## amorphous In-Ga-O with In:Ga = 1:2, O atom (bonded to 1 In and 3 Ga; to 1 In and 2 Ga without the defect; 3.28 Å from the defect) at an O vacancy holding two H (charge +2; as one H on metal and a hydroxyl; the missing O was bonded to 2 In and 1 Ga; nearest metals Ga at 1.9 Å, In at 2.3 Å, In at 2.4 Å, In at 3.4 Å and Ga at 3.5 Å)
r2SCAN results
remark: such values missed their lab check; a learned potential made the glass; includes a lasting rearrangement of the glass
¹⁷O quadrupole coupling C_Q (eQV_zz/h): 4.16 MHz
electric field gradient asymmetry parameter: 0.37

## amorphous Ga-Zn-O with Ga:Zn = 5:1, O atom (bonded to 2 Ga and 1 Zn; 1.67 Å from the defect) at interstitial H (charge -1; as a hydroxyl; nearest metals Ga at 2.4 Å, Ga at 2.6 Å, Zn at 2.6 Å, Ga at 2.7 Å and Zn at 2.9 Å)
HSE06 on r²SCAN geometries results
remark: such values missed their lab check; a learned potential made the glass; metals trap two of the electrons; includes a lasting rearrangement of the glass; the sign means little, as η is near 1
¹⁷O quadrupole coupling C_Q (eQV_zz/h): -3.87 MHz

## amorphous In-Zn-O with In:Zn = 1:5, O atom (bonded to 1 In and 3 Zn; 3.55 Å from the defect) at interstitial H (charge -1; as a hydroxyl; nearest metals Zn at 2.4 Å, Zn at 2.4 Å, Zn at 2.5 Å, Zn at 2.6 Å and Zn at 2.6 Å)
LAK on r²SCAN geometries results
remark: such values missed their lab check; a learned potential made the glass; it may ionize in a larger cell; metals trap two of the electrons, and in HSE06 such forms are almost never as stable as charge +1; includes a lasting rearrangement of the glass
¹⁷O quadrupole coupling C_Q (eQV_zz/h): 2.46 MHz

## amorphous InGaZnO4 (cooled at 3 K/ps), O atom (bonded to 3 In and 1 Ga; 2.95 Å from the defect) at an O vacancy holding one H (charge -1; as H on metal; the missing O was bonded to 3 Ga; nearest metals Ga at 1.7 Å, Ga at 2.0 Å, Ga at 2.2 Å, Ga at 3.0 Å and Zn at 3.3 Å)
r2SCAN results
remark: such values missed their lab check; a learned potential made the glass; metals trap two of the electrons, and in HSE06 such forms are almost never as stable as charge +1
¹⁷O quadrupole coupling C_Q (eQV_zz/h): -2.51 MHz
electric field gradient asymmetry parameter: 0.58

## amorphous multicomponent oxide with In, Ga and Zn cations in a mole ratio of 2:1:1, O atom (bonded to 4 In; 2.78 Å from the defect) at an O vacancy (charge +2; the missing O was bonded to 3 In and 1 Zn; nearest metals In at 2.2 Å, In at 2.4 Å, In at 2.4 Å, Zn at 2.9 Å and Ga at 3.5 Å)
HSE06 on r²SCAN geometries results
remark: such values missed their lab check; a learned potential made the glass; includes a lasting rearrangement of the glass
¹⁷O quadrupole coupling C_Q (eQV_zz/h): -3.18 MHz

## amorphous multicomponent oxide with In, Ga and Zn cations in a mole ratio of 1:3:6, O atom (bonded to 2 Ga and 1 Zn; 2.89 Å from the defect) at an O vacancy holding one H (charge -1; as H on metal; the missing O was bonded to 2 Ga and 2 Zn; nearest metals Zn at 1.8 Å, Zn at 2.2 Å, Ga at 2.7 Å, Ga at 3.1 Å and Ga at 3.4 Å)
HSE06 on r²SCAN geometries results
remark: such values missed their lab check; a learned potential made the glass; it may ionize in a larger cell; metals trap two of the electrons, and in HSE06 such forms are almost never as stable as charge +1
¹⁷O quadrupole coupling C_Q (eQV_zz/h): 5.31 MHz

## amorphous In-Ga-Zn oxide (In:Ga:Zn = 2:3:1), O atom (bonded to 2 Ga and 1 Zn at 1.79 to 1.95 Å), defect-free, quenched sample 8
LAK on r²SCAN geometries results
remark: such values missed their lab check; a learned potential made the glass
¹⁷O quadrupole coupling C_Q (eQV_zz/h): 4.53 MHz

## amorphous In-Ga-Zn oxide (In:Ga:Zn = 1:4:1), O atom (bonded to 1 In and 3 Ga at 1.84 to 2.50 Å), defect-free, quenched sample 5
LAK on r²SCAN geometries results
remark: such values missed their lab check; a learned potential made the glass
¹⁷O quadrupole coupling C_Q (eQV_zz/h): 2.74 MHz

## amorphous Ga-Zn oxide (Ga:Zn = 2:1), O atom (bonded to 1 Ga and 2 Zn at 1.81 to 2.01 Å), defect-free, quenched sample 4
LAK on r²SCAN geometries results
remark: such values missed their lab check; a learned potential made the glass
¹⁷O quadrupole coupling C_Q (eQV_zz/h): 5.14 MHz

## amorphous multicomponent oxide with In, Ga and Zn cations in a mole ratio of 1:1:4, O atom (bonded to 4 Zn; to 3 Zn without the defect; 3.91 Å from the defect) at an O vacancy with one H 2.9 Å away (charge -1; as H on metal; the missing O was bonded to 4 Zn; the metals nearest to the vacant site are Zn at 1.1 Å, Zn at 1.6 Å, Zn at 2.2 Å, Zn at 3.2 Å and Zn at 3.3 Å)
LAK on r²SCAN geometries results
remark: such values missed their lab check; a learned potential made the glass; metals trap two of the electrons, and in HSE06 such forms are almost never as stable as charge +1; includes a lasting rearrangement of the glass
¹⁷O quadrupole coupling C_Q (eQV_zz/h): 1.25 MHz

## amorphous In-Ga-Zn oxide (In:Ga:Zn = 5:1:6), O atom (bonded to 1 In and 2 Zn; 2.65 Å from the defect) at an O vacancy holding one H (charge -1; as H on metal; the missing O was bonded to 2 In and 1 Ga; nearest metals Ga at 1.6 Å, In at 1.7 Å, In at 2.4 Å, Zn at 3.3 Å and Zn at 3.7 Å)
HSE06 on r²SCAN geometries results
remark: such values missed their lab check; a learned potential made the glass; it may ionize in a larger cell; metals trap two of the electrons, and in HSE06 such forms are almost never as stable as charge +1
¹⁷O quadrupole coupling C_Q (eQV_zz/h): 4.08 MHz

## amorphous multicomponent oxide with In, Ga and Zn cations in a mole ratio of 3:1:2, O atom (bonded to 3 In; 3.71 Å from the defect) at an O vacancy with one H 2.0 Å away (charge -1; as H on metal; the missing O was bonded to 3 In; the metals nearest to the vacant site are In at 1.7 Å, In at 1.7 Å, In at 2.2 Å, Ga at 3.6 Å and Ga at 3.6 Å)
r2SCAN results
remark: such values missed their lab check; a learned potential made the glass; metals trap two of the electrons, and in HSE06 such forms are almost never as stable as charge +1
¹⁷O quadrupole coupling C_Q (eQV_zz/h): 4.06 MHz
electric field gradient asymmetry parameter: 0.62

## amorphous In-Zn-O with In:Zn = 5:1, O atom (bonded to 4 In; 3.88 Å from the defect) at interstitial H (charge +1; as a hydroxyl; nearest metals Zn at 2.5 Å, In at 2.6 Å, In at 2.6 Å, In at 3.0 Å and Zn at 3.2 Å)
LAK on r²SCAN geometries results
remark: such values missed their lab check; a learned potential made the glass
¹⁷O quadrupole coupling C_Q (eQV_zz/h): 3.11 MHz

## amorphous Ga-Zn-O with Ga:Zn = 1:5, O atom (bonded to 1 Ga and 3 Zn; 3.95 Å from the defect) at interstitial H (charge -1; as H on metal; nearest metals Zn at 1.6 Å, Zn at 1.7 Å, Zn at 2.7 Å, Zn at 2.9 Å and Zn at 3.0 Å)
r2SCAN results
remark: such values missed their lab check; a learned potential made the glass; usually not the lowest form at this charge; includes a lasting rearrangement of the glass
¹⁷O quadrupole coupling C_Q (eQV_zz/h): -3.32 MHz
electric field gradient asymmetry parameter: 0.36

## amorphous In-Ga-O with In:Ga = 1:1, O atom (bonded to 1 In and 2 Ga; to 1 In and 3 Ga without the defect; 3.82 Å from the defect) at interstitial H (charge -1; as a hydroxyl; nearest metals Ga at 2.4 Å, In at 2.5 Å, In at 2.6 Å, Ga at 2.6 Å and Ga at 2.8 Å)
LAK on r²SCAN geometries results
remark: such values missed their lab check; a learned potential made the glass; it may ionize in a larger cell; metals trap two of the electrons, and in HSE06 such forms are almost never as stable as charge +1; includes a lasting rearrangement of the glass
¹⁷O quadrupole coupling C_Q (eQV_zz/h): 4.83 MHz

## amorphous In-Ga-Zn oxide (In:Ga:Zn = 2:1:3), O atom (bonded to 2 In and 1 Zn at 1.94 to 2.15 Å), defect-free, quenched sample 3
LAK on r²SCAN geometries results
remark: such values missed their lab check; a learned potential made the glass; the sign means little, as η is near 1
¹⁷O quadrupole coupling C_Q (eQV_zz/h): 2.30 MHz

## amorphous multicomponent oxide with In, Ga and Zn cations in a mole ratio of 4:2:3, O atom (bonded to 3 In and 1 Zn; 2.67 Å from the defect) at an O vacancy with one H 3.4 Å away (charge -1; as H on metal; the missing O was bonded to 1 In, 1 Ga and 2 Zn; the metals nearest to the vacant site are In at 1.4 Å, In at 2.1 Å, In at 2.1 Å, Zn at 3.0 Å and Ga at 3.4 Å)
r2SCAN results
remark: such values missed their lab check; a learned potential made the glass; metals trap two of the electrons, and in HSE06 such forms are almost never as stable as charge +1
¹⁷O quadrupole coupling C_Q (eQV_zz/h): 3.04 MHz
electric field gradient asymmetry parameter: 0.18

## amorphous Ga-Zn-O with Ga:Zn = 1:2, O atom (bonded to 2 Ga and 2 Zn at 1.90 to 2.05 Å), melt-quench model no. 6, without defects
LAK on r²SCAN geometries results
remark: such values missed their lab check; a learned potential made the glass
¹⁷O quadrupole coupling C_Q (eQV_zz/h): 2.64 MHz

## amorphous In-Ga-Zn oxide (In:Ga:Zn = 3:1:1), O atom (bonded to 2 In, 1 Ga and 1 Zn; 2.88 Å from the defect) at interstitial H (charge -1; as a hydroxyl; nearest metals Zn at 2.5 Å, Ga at 2.7 Å, In at 2.7 Å, Zn at 2.7 Å and In at 2.9 Å)
LAK on r²SCAN geometries results
remark: such values missed their lab check; a learned potential made the glass; it may ionize in a larger cell; metals trap two of the electrons, and in HSE06 such forms are almost never as stable as charge +1
¹⁷O quadrupole coupling C_Q (eQV_zz/h): -2.38 MHz

## amorphous multicomponent oxide with In, Ga and Zn cations in a mole ratio of 1:2:1, O atom (bonded to 1 In, 2 Ga and 1 Zn; 2.41 Å from the defect) at an O vacancy holding two H (charge 0; as two H on metals; the missing O was bonded to 2 In, 1 Ga and 1 Zn; nearest metals Zn at 2.1 Å, In at 2.2 Å, Ga at 2.3 Å, In at 2.4 Å and In at 3.3 Å)
r2SCAN results
remark: such values missed their lab check; a learned potential made the glass; the sign means little, as η is near 1
¹⁷O quadrupole coupling C_Q (eQV_zz/h): -2.91 MHz
electric field gradient asymmetry parameter: 1

## amorphous In-Zn-O with In:Zn = 1:3, O atom (bonded to 4 Zn; 3.26 Å from the defect) at an O vacancy holding one H (charge +1; as H on metal; the missing O was bonded to 2 In and 2 Zn; nearest metals Zn at 1.9 Å, Zn at 2.2 Å, In at 2.4 Å, In at 2.4 Å and Zn at 3.1 Å)
r2SCAN results
remark: such values missed their lab check; a learned potential made the glass
¹⁷O quadrupole coupling C_Q (eQV_zz/h): -1.59 MHz
electric field gradient asymmetry parameter: 0.19

## amorphous In-Ga-O with In:Ga = 1:5, O atom (bonded to 3 Ga; 2.89 Å from the defect) at an O vacancy holding two H (charge +2; as one H on metal and a hydroxyl; the missing O was bonded to 1 In and 2 Ga; nearest metals Ga at 1.8 Å, Ga at 1.9 Å, In at 2.3 Å, Ga at 3.1 Å and Ga at 3.3 Å)
r2SCAN results
remark: such values missed their lab check; a learned potential made the glass
¹⁷O quadrupole coupling C_Q (eQV_zz/h): 5.67 MHz
electric field gradient asymmetry parameter: 0.17

## amorphous In-Ga-Zn oxide (In:Ga:Zn = 3:2:1), O atom (bonded to 2 In and 1 Ga; 3.00 Å from the defect) at an O vacancy holding one H (charge +1; as H on metal; the missing O was bonded to 3 In and 1 Ga; nearest metals In at 2.1 Å, In at 2.3 Å, In at 2.3 Å, Ga at 2.4 Å and Ga at 3.7 Å)
r2SCAN results
remark: such values missed their lab check; a learned potential made the glass
¹⁷O quadrupole coupling C_Q (eQV_zz/h): 5.13 MHz
electric field gradient asymmetry parameter: 0.49

## amorphous In-Ga oxide (In:Ga = 2:1), O atom (neighbours Ga at 1.91 Å (which has 4 O), In at 2.15 Å (4 O), In at 2.23 Å (6 O), In at 2.30 Å (5 O); 2.61 Å from the defect) at an O vacancy with one H 2.6 Å away (charge -1; as H on metal; the missing O was bonded to 3 In and 1 Ga; the metals nearest to the vacant site are In at 1.7 Å, Ga at 2.2 Å, In at 2.2 Å, Ga at 2.5 Å and Ga at 3.5 Å)
LAK on r²SCAN geometries results
remark: such values missed their lab check; a learned potential made the glass; metals trap two of the electrons, and in HSE06 such forms are almost never as stable as charge +1; the sign means little, as η is near 1
¹⁷O quadrupole coupling C_Q (eQV_zz/h): -1.67 MHz
electric field gradient asymmetry parameter: 0.90